DFT results

Crystal & Space group & System & Method & Remark & Result \\
\hline
α-quartz silicon dioxide & - & $\mathrm{Hf_{Si}}$–$\mathrm{V_{Si}}$ center & PBE0 & Hf_Si–v_Si(-4) can rearrange into a lower defect; Hf_Si–v_Si(-4) has rearranged away from the named sites; Hf_Si–v_Si(-4) may not be converged; Hf_Si–v_Si can rearrange into a lower defect; v_Si(-4) may not be converged & binding energy (positive if they attract) (Hf_Si(0) + v_Si(-4) → Hf_Si–v_Si(-4)) 1.62 eV \\
monoclinic HfO2 & P21/c & Sc on Hf's site next to Si on Hf's site & HSE06 & - & binding energy (positive if they attract) (Sc_Hf(-1) + Si_Hf(+1) → Sc_Hf–Si_Hf(0)) 0.63 eV; binding energy (positive if they attract) (Sc_Hf(-1) + Si_Hf(0) → Sc_Hf–Si_Hf(-1)) 0.26 eV; binding energy (positive if they attract) (Sc_Hf(-1) + Si_Hf(-1) → Sc_Hf–Si_Hf(-2)) 0.15 eV \\